Simulation summary

amorphous InGaZnO4 with a low mass density of 4.75 g cm⁻³, In atom (with a share of the trapped electrons; neighbours O at 2.11, 2.16, 2.37 and 2.44 Å; nearest metal Zn at 2.63 Å; 4.04 Å from the defect) at an O vacancy holding one H (charge -1; as H on metal; the missing O was bonded to 1 In and 3 Zn; nearest metals Zn at 1.7 Å, In at 2.0 Å, Zn at 2.3 Å, Zn at 3.1 Å and Zn at 3.2 Å) by HSE06 ΔSCF on r²SCAN geometries (remark: not checked against measurements; a learned potential made the glass; it may ionize in a larger cell; metals trap two of the electrons, and in HSE06 such forms are almost never as stable as charge +1; without the cell's charged background, about 0.2 eV higher per unit of positive charge) => core-level In 3d binding-energy shift (relative to its element's mean in the defect-free film) -1.05 eV